1. Sn₂CuAu(112̄0) [#164], film thickness 8.5 Å: optB86b-vdW DOS near E_F (about ±0.2 eV) 0.427 states/eV per atom
2. hafnium monocarbide [#186], Bi at the Hf position (Bi(Hf)) (5-fold site), 1-in-16 replacement: DFT (PBE) (remark: doubtful: the moment doesn't fit the electron count, so bands are partly filled on this k-mesh) M_tot per cell 0.555 μB, maximum local spin moment 0.055 μB
3. lead(II) selenide [#63], 2D sheet, number of layers: 3: HSE06@PBE theoretical energy gap 1.43 eV; vs experimental value: bulk PbSe (phase not stated): band gap 0.26 eV (direct, at L point)
4. CaH4CdO4 [P2/m], sheet, 2 layers: revPBE+D3(BJ) valence band maximum below the vacuum level 4.51 eV